Simulation summary

| compound | space group | case | functional | remark | smallest-magnitude principal value of the ¹¹⁹Sn hyperfine tensor [MHz] | principal ¹¹⁹Sn hyperfine coupling constant of intermediate magnitude [MHz] | largest-magnitude ¹¹⁹Sn A-tensor principal component [MHz] |
|---|---|---|---|---|---|---|---|
| rutile SnO<sub>2</sub> | P4<sub>2</sub>/mnm | point defect Y<sub>Sn</sub>, charge 0, spin 1/2, about Cs symmetry, nucleus: Sn with 6 O at 2.06 to 2.08 Å, 3.63 Å from the atom with the most spin | hybrid DFT (HSE06) | the isotropic part lacks core polarization | 12.3 | 13.6 | 13.9 |